First-principles data

the (201) monoclinic Hf₂Sr₅N₆ surface in C2/m, #12 was studied in r2SCAN meta-GGA (remark: perhaps lowered by a distortion), where its surface formation energy equals 0.61 J m-2.

monoclinic Be₁₂LaSi in C2/m, #12 was studied in r2SCAN meta-GGA, where its shear elastic modulus equals 115 GPa and its elastic modulus equals 256 GPa.

Within r2SCAN meta-GGA, a neutral N vacancy in RaHfN2 in P4/nmm (N-rich) is found to have a defect formation energy of 3.43 eV.

cubic IrOsTaMg in F4̄3m, #216 was studied in r2SCAN meta-GGA, where its shear elastic modulus equals 143 GPa and its elastic modulus equals 360 GPa.

Within r2SCAN meta-GGA, hexagonal GdLa in P6₃/mmc, #194 is found to have a theoretical VBM–CBM gap of 0.00 eV.

Within HSE06 hybrid DFT, orthorhombic GaHoBa₂Se₅ in Cmc2₁, #36 (remark: 4f levels left out) is found to have a theoretical minimum direct band gap of 1.98 eV and a theoretical band-gap energy (incl. SOC) of 1.85 eV.

Within r2SCAN+rVV10, ZnGaSbTe in Pmn21 (no spin) is found to have a ρ_calc of 5.64 g/cm^3 and a cohesive energy (E_coh) of 2.86 eV/atom.

Within HSE06 hybrid DFT, tetragonal LiRbSe in P4/nmm, #129 is found to have a theoretical minimum direct band gap of 3.44 eV and a theoretical band-gap energy (incl. SOC) of 3.24 eV.

Within r2SCAN+rVV10, orthorhombic Nd₂SeS₂ in Pnma, #62 is found to have a ρ_calc of 5.86 g/cm^3 and an E_hull (compound itself excluded from the hull) of -10 meV atom⁻¹.

the (100) gamma-WSr₃O₆ surface was studied in r2SCAN meta-GGA, where its surface formation energy equals 1.00 J m-2.

Within r2SCAN+rVV10, trigonal Zr₅Y₃CsN₉ in P3m1, #156 is found to have a formation energy per atom of -1.87 eV/atom.

the (110) orthorhombic AlTm₃O₆ surface in Cmc2₁, #36 was studied in r2SCAN meta-GGA, where its surface formation energy equals 1.19 J m-2.

LaNiNH2 in P4/mmm was studied in r2SCAN meta-GGA, where its theoretical VBM–CBM gap equals 0.00 eV.

Within r2SCAN meta-GGA, tetragonal SnRh₃Sc₄ in P4/mmm, #123 is found to have an average volume per atom of 18.0 Å³/atom.

Within r2SCAN meta-GGA, the (101) orthorhombic Nb₅Ge₄ surface in Pnma, #62 (remark: on (101), next to Nb) is found to have a r2SCAN activation energy for dissociation of adsorbed CH₄ of 0.55 eV, a ΔE‡_diss from CH₄(g) (r²SCAN) of 0.34 eV, a r2SCAN dissociative adsorption energy of CH₄ (adjacent fragments) of -0.20 eV and a transition-state energy ETS for dissociative adsorption of CH₄ (r²SCAN) of 0.34 eV.

SrCaY2Co2Ru2Si4 in P4mm was studied in r2SCAN meta-GGA, where its equilibrium crystal shape (ECS) elongation equals 1, its fraction of the Wulff shape covered by the predominant {hkl} family equals 65 % and its weighted surface energy of the Wulff shape equals 0.80 J m-2.

Within r2SCAN meta-GGA, SrCa2O2(O2) in P4/nmm is found to have an average volume per atom of 14.0 Å³/atom.

TiNb15Co16Ge12Si4 in I-43m was studied in r2SCAN meta-GGA, where its formation energy per atom equals -0.53 eV/atom.

tetragonal NbS₂ in I4/mcm, #140 was studied in r2SCAN meta-GGA, where its theoretical minimum direct band gap equals 0.23 eV and its theoretical band-gap energy (incl. SOC) equals 0.23 eV. Measurements on NbS2 (2H, P63/mmc) find a band gap of 0 eV (a metal, no gap).

In4Sb3Se in I-42m was studied in r2SCAN+rVV10, where its ρ_calc equals 5.44 g/cm^3, its E_hull (compound itself excluded from the hull) equals 103 meV atom⁻¹, its cohesive energy (E_coh) equals 2.92 eV/atom and its density of states at the Fermi level equals 0.26 per eV per atom.

Within r2SCAN meta-GGA, the (111̄) monoclinic ZnTeO₄ surface in P2₁/c, #14 is found to have a surface formation energy of 0.94 J m-2.

Within r2SCAN+rVV10, SiTe2 in Fdd2 is found to have a net spin moment of 0.00 μB per atom.

Sr9Lu2Bi2Se9 in C2/m was studied in r2SCAN meta-GGA, where its formation energy per atom equals -2.05 eV/atom.

Within r2SCAN meta-GGA, tetragonal GaZnCo₂ in I4/mmm, #139 is found to have a formation energy per atom of -0.07 eV/atom.